Calculations on a surface Al atom (bonded to 5 O, and to O of the adsorbate; 1.9 Å below the adsorbate-free surface's top heavy atom) beside intact adsorbed MeSO3H on amorphous Al2O3 surface with OH at an areal density of 7.2 nm⁻² (coverage 0.90 per nm²) with r2SCAN ΔSCF on r2SCAN+rVV10 geometries (remark: its lab check passed, but had no case like this; one small patch, and a learned potential made the glass; the surface is metastable, as it has a lower form; at best metastable, as a reacted form is lower) yield an Al 2p3/2 chemical shift referenced to the substrate's own Al 2p3/2 line of 0.91 eV, an Al 2p3/2 core-level shift excluding final-state screening, relative to the same line of the substrate of 0.80 eV and an Al 2p3/2 core-level shift from the substrate line (final-state part only) of 0.11 eV.
Calculations on a surface Al atom (bonded to 6 Ru and Al, and to F of the adsorbate; 0.2 Å above the adsorbate-free surface's top heavy atom; one of 2 alike) beside intact adsorbed WF6 on clean RuAl(110) slab (coverage 1.00 per nm²) with r2SCAN ΔSCF on r2SCAN+rVV10 geometries (remark: its lab check passed, but had no case like this; partly dissociated, with a bond stretched by over 18%; at best metastable, as a reacted form is lower) yield an Al 2p3/2 chemical shift referenced to the substrate's own Al 2p3/2 line of 0.80 eV, an Al 2p3/2 core-level shift excluding final-state screening, relative to the same line of the substrate of 0.87 eV and an Al 2p3/2 core-level shift from the substrate line (final-state part only) of -0.07 eV.
With PBEsol ΔSCF on r2SCAN+rVV10 geometries, we obtain for a surface Al atom (bonded to 6 Ni and 4 Al, and to Ni of the adsorbate; level with the adsorbate-free surface's top heavy atom) beside reacted Ni(CO)4 (split into C3NiO3 (on Al and Ni) and CO (on Ni)) on bare NiAl(110) (coverage 1.08 per nm²) (remark: its lab check passed, but had no case like this; other products may be lower) an Al 2p3/2 chemical shift referenced to the substrate's own Al 2p3/2 line of 0.05 eV.